| Crystal | Symmetry | System | Theory | Remark | Result | measured |
|---|---|---|---|---|---|---|
| orthorhombic CsRbLi2Hg2S4 | #35 | - | r²SCAN | - | calculated band gap 2.81 eV | - |
| tetragonal Pb2Ag2SeTeF2 | #99 | - | PBEsol | doubtful | mean electronic relative permittivity 11.38; long-wavelength refractive index (mean over directions) 3.373 | - |
| tetragonal BeZn2CdTe4 | #111 | - | HISS | - | calculated band gap 2.62 eV | - |
| orthorhombic KSrPdAg | #38 | - | OFR2 | - | formation energy -0.13 eV per atom | - |
| trigonal SrLaAg2Ga2 | #164 | under uniaxial strain of +2.4% in the [11-20] direction | HSE12 | - | calculated band gap 0.00 eV | - |
| CsLiTa2O6 | Pmm2 | - | PBEsol | - | static dielectric constant 48.7 | - |
| tetragonal In4Bi2SbSe | #121 | - | SevenNet-0 (machine-learned potential) | - | volume 37.6 Å³ per atom | - |
| monoclinic CaCu2SeS | #12 | - | PBEsol | - | volume 17.7 Å³ per atom | - |
| Y3PtZn3Si2 | P-62m | - | HSE06 | doubtful: it includes the strain energy of another functional's geometry | formation energy -0.87 eV per atom | - |
| orthorhombic Ag2FePbS4 | #42 | - | vdW-DF-C09 | - | density of states within about 0.4 eV of the Fermi level 0.478 states/eV per atom; largest spin moment on one atom 2.599 μB | - |
| cubic Na8Se3S | #221 | - | PBEsol | - | bulk modulus 27 GPa | - |
| rhombohedral Ba6MgZnO8 | #155 | - | PBEsol | - | shear modulus (Hill average) 33.25 GPa; Young's modulus (Hill average) 87.29 GPa; highest zone-centre vibration of the computed cell 635.3 cm⁻¹; energy of mixing from Ba3ZnO4 and Ba3MgO4 in the R-3c structure 0.087 meV/atom; Poisson's ratio (Hill average) 0.313; longitudinal speed of sound in a polycrystal 4.531 km/s | - |
| monoclinic PbHgSTe | #8 | - | PBEsol | - | volume 28.0 Å³ per atom | - |
| LaPdZn2Si | I4mm | - | HSE06 | - | density of states within about 0.2 eV of the Fermi level 0.318 states/eV per atom | - |
| monoclinic BaSrBi2O2S3 | #8 | - | LDA | - | hole mass (harmonic mean over directions) 0.536 m_e | - |
| hexagonal InPbSb | #186 | - | WC | without LO-TO splitting | highest zone-center phonon frequency 121 cm⁻¹ | - |
| orthorhombic AgAlTe2 | #31 | - | HSE06 | - | calculated band gap 0.65 eV | AgAlTe2 (I-42d): band gap 2.27 eV |
| tetragonal RbKCaH4 | #107 | [001]–[100] shear strain: +1.8% | r²SCAN | - | mean distance to the nearest neighbour 2.409 Å; shortest distance from Rb to its first shell of neighbours 2.799 Å; longest distance from Rb to its first shell of neighbours 3.147 Å | - |
| cubic Mg3NBi | #221 | - | PBEsol | - | bulk modulus 78 GPa | - |
| monoclinic Pt6CdAg3 | #6 | - | r²SCAN | - | lowest optical phonon at the zone centre (negative if imaginary) 35.35 cm⁻¹ | - |
| rhombohedral Zr2PdAl3 | #166 | +3% uniaxial deformation along [1-100], cell otherwise fixed | HSE06 | - | density of states within about 0.2 eV of the Fermi level 0.588 states/eV per atom; energy relative to the unstrained cell 11.26 meV/atom; uniaxial stress, positive in tension 6.775 GPa | - |
| tetragonal AuInGeO4 | #82 | cell parameters taken from AgInGeO4 | r²SCAN | - | density of states within about 0.2 eV of the Fermi level 0.344 states/eV per atom | - |
| Y2AsBi | P4/nmm | - | HISS | - | density of states within about 0.2 eV of the Fermi level 0.093 states/eV per atom | - |
| half-Heusler NbRhSn | - | - | evGW0@r2SCAN | - | calculated band gap 1.03 eV | - |
| hexagonal TiHfS4 | #187 | - | LDA | - | density of states within about 0.2 eV of the Fermi level 0.399 states/eV per atom | - |
| orthorhombic YZrB4 | #71 | - | HISS | - | calculated band gap 0.00 eV | - |
| orthorhombic CsAuZnTe2 | #67 | - | r²SCAN | - | formation energy -0.71 eV per atom | - |
| trigonal Sn3S5Te | #157 | - | rVV10 | doubtful | hole mass (harmonic mean over directions) 0.775 m_e | - |
| tetragonal CaLa2GeO | #123 | cell parameters taken from CaLa2SnO | r²SCAN | - | density of states within about 0.2 eV of the Fermi level 0.863 states/eV per atom; Drude plasma energy (mean over directions) 3.914 eV; Drude plasma energy (in the basal plane) 3.954 eV; Drude plasma energy (along c) 3.833 eV; resistivity times mean free path, ρλ (mean over directions) 13.73 10⁻¹⁶ Ω m²; resistivity times mean free path, ρλ (in the basal plane) 13.32 10⁻¹⁶ Ω m² | - |
| Cs2Sn2Cl5I | Amm2 | +2% biaxial strain in the (001) plane, other dimensions held | revTPSS | - | calculated band gap 1.66 eV | - |
| tetragonal Sc3GaN4 | #139 | - | r²SCAN | - | lowest optical phonon at the zone centre (negative if imaginary) 51.84 cm⁻¹ | - |
| SrTiPt2Ga | I-4m2 | -1.5% biaxial strain in the (001) plane, other dimensions held | r²SCAN | - | mean distance to the nearest neighbour 2.697 Å; shortest distance from Ga to its first shell of neighbours 2.572 Å; longest distance from Ga to its first shell of neighbours 2.572 Å | - |